First-principles data

At the r2SCAN+rVV10 level, wurtzite-type Zn$_{0.67}$Mg$_{0.33}$O containing Si at 2.08% of cation sites and charge-balancing cation vacancies at 2.08% of cation sites (cell and ions relaxed to zero stress, one Zn$_{30}$Mg$_{16}$SiO$_{48}$ SQS cell, single ferroelectric domain) shows an e33 (clamped-ion) of -0.47 C/m2, an internal-strain part of the piezoelectric stress constant e33 of 1.94 C/m2 and a clamped-ion elastic modulus C33 of 294 GPa.